LDA (VWN) predicts that PtRu$_3$ [Pm$\bar{3}$m, no. 221] (at the lattice parameters of Fe$_3$Pt) has a N(E) within ~0.2 eV of E$_F$ of 0.840 states/eV per atom and a Fermi-surface average of v$_F$ of 6.858 10⁵ m/s.
rev-vdW-DF2 predicts that NbVSe$_4$ [P$\bar{6}$m2, no. 187] has a N(E) within ~0.2 eV of E$_F$ of 0.698 states/eV per atom, a spin polarization P close to the Fermi level of -22.02 % and a largest on-site spin moment of 0.841 Bohr magnetons.
PBE predicts that Ta$_2$ZrHfSi$_4$ [Pmm2, no. 25] has a N(E) within ~0.2 eV of E$_F$ of 0.401 states/eV per atom.
PBE+D4 gives Ga$_2$Sb$_2$PAs$_3$ [Cm, no. 8] (at the lattice parameters of Ga$_2$Al$_2$PAs$_3$) a N(E) within ~0.2 eV of E$_F$ of 0.318 states/eV per atom.
GFN1-xTB (tight binding) predicts that Mo2S3 [P21/m] (+2.4% biaxial strain in the (100) plane, other dimensions held) (remark: doubtful: it relaxed to a cell whose proportions differ from the given one's by over 8%) has a N(E) within ~0.2 eV of E$_F$ of 0.207 states/eV per atom, an E$_{strain}$ of 9.686 meV/atom and a mean in-plane stress σ$_∥$ (positive = tensile) of 3.254 GPa.
BLYP predicts that Bi$_2$Sr [Cmcm, no. 63] (remark: doubtful) has a N(E) within ~0.2 eV of E$_F$ of 0.424 states/eV per atom.
PBE+D3(BJ) gives MoZrSe$_2$Te$_2$ [Cm, no. 8] (+2% [001] uniaxial strain) a N(E) within ~0.2 eV of E$_F$ of 0.563 states/eV per atom, an E$_{strain}$ of 2.609 meV/atom and an axial stress under uniaxial loading (tensile positive) of 1.732 GPa.
LDA+U gives TiBi$_2$LaO$_6$ [P3m1, no. 156] a N(E) within ~0.2 eV of E$_F$ of 0.431 states/eV per atom, a spin polarization P close to the Fermi level of 75.38 % and a largest on-site spin moment of 0.640 Bohr magnetons.